BiSbTe3 (#31), two-dimensional crystal, 1L by vdW-DF-cx → electron affinity 4.3 eV